First-principles data

We ran rev-vdW-DF2 on monoclinic Al$_{2}$NiRh in #8 (remark: doubtful: it includes the strain energy of another functional's geometry) and found that its heat of formation is -0.75 eV atom⁻¹.
When monoclinic GaIBr in #12 is calculated with DFT-LDA, the B$_{0}$ is 15 GPa.
When tetragonal TaLiN$_{2}$ in #122 is calculated with DFT (PBEsol) (remark: doubtful), the harmonic average of the effective mass of holes over crystal directions is 1.564 m0.
We ran rVV10 on orthorhombic ordered Si$_{0.5}$Ge$_{0.5}$Cl$_{2}$ in #31 ((100)-plane biaxial strain: +2%) and found that its E$_{strained}$ − E$_{unstrained}$ is 1.408 meV atom⁻¹ and its average in-plane stress (tensile positive) is 0.374 GPa.
We ran HSE06 hybrid DFT on ZrRuPdGa in F-43m and found that its volume is 15.8 Å³ per atom.
When rhombohedral Sn$_{2}$CdPb$_{2}$S$_{5}$ in #166 is calculated with DFT-LDA, the lowest zone-centre optic mode frequency (negative when imaginary) is 40.69 cm-1.
When hexagonal AgPdSr in #187 is calculated with r2SCAN meta-GGA, the ρλ perpendicular to the c-axis is 14.02 10⁻¹⁶ Ω m² and the ρλ figure of merit for c-axis transport is 36.99 10⁻¹⁶ Ω m².
We ran optB88-vdW on tetragonal GaCu$_{2}$Sc in #123 and found that its heat of formation is -0.22 eV atom⁻¹.
When rhombohedral Zn$_{3}$HgCd$_{3}$Se$_{7}$ in #160 (in the Cd$_{3}$HgZn$_{3}$S$_{7}$ lattice) is calculated with HSE06 hybrid DFT, the computed E$_{gap}$ is 1.32 eV.
We ran PET-OMat-S (machine-learned potential) on tetragonal Ir$_{3}$WTi$_{4}$ in #139 (remark: without LO-TO splitting) and found that its top zone-centre optical mode is 341 cm-1.
When trigonal V$_{2}$TiTa$_{2}$N$_{5}$ in #156 is calculated with PET-OMAD-S (machine-learned potential), the heat of formation is -1.40 eV atom⁻¹.
We ran HSEsol on tetragonal Rh$_{4}$FeGe$_{3}$ in #123 and found that its volume is 13.5 Å³ per atom.
We ran OFR2 on rock-salt InAs in #225 (uniaxially strained by -4.5% along [110], zero transverse strain) (remark: doubtful) and found that its E$_{strained}$ − E$_{unstrained}$ is 19.79 meV atom⁻¹.
We ran DFT (PBEsol) on trigonal Ga$_{3}$ZnY$_{2}$ in #156 and found that its B$_{0}$ is 81 GPa.
We ran DFT (PBEsol) on trigonal ordered Sn$_{0.25}$Ge$_{0.625}$Si$_{0.125}$ in #156 (uniaxial strain ε = +3% along [0001]) (remark: without LO-TO splitting) and found that its top zone-centre optical mode is 350 cm-1.
When Pb5Se4Te in R3m is calculated with BEEF-vdW, the heat of formation is -0.40 eV atom⁻¹.
When orthorhombic Mg$_{3}$Sr$_{2}$O$_{5}$ in #71 (uniaxial strain ε = +0.8% along [001]) is calculated with r2SCAN meta-GGA, the lattice parameter a is 3.377 Å, the unit-cell parameter b is 4.097 Å, the length of lattice vector c is 18.72 Å, the mass density is 4.207 g cm⁻³, the average nearest-neighbor distance ⟨d$_{NN}$⟩ is 2.148 Å and the shortest center-to-vertex distance in the Sr coordination polyhedron is 2.635 Å.
We ran DFT (PBEsol) on Mg2Cd3Se3Te2 in R3m (-3.6% uniaxial strain along [0001]) (remark: without LO-TO splitting) and found that its top zone-centre optical mode is 313 cm-1.
We ran DFT (PBEsol) on Mg5CdZn2O8 in P4/mmm (at 10 GPa) and found that its volume is 9.5 Å³ per atom.
We ran optPBE-vdW on cubic InNiGe in #216 and found that its lowest zone-centre optic mode frequency (negative when imaginary) is 135.3 cm-1.
When hexagonal Cd$_{2}$Nb in #191 is calculated with HSE06 hybrid DFT, the computed E$_{gap}$ is 0.00 eV.
We ran r2SCAN meta-GGA on SnGeSiO6 in P312 and found that its computed E$_{gap}$ is 3.07 eV.
We ran MS-B86bl on rhombohedral C$_{3}$Si$_{7}$ in #160 and found that its computed E$_{gap}$ is 0.00 eV.
We ran r²SCAN+rVV10 on rhombohedral CdLiAs in #166 and found that its volume is 21.4 Å³ per atom.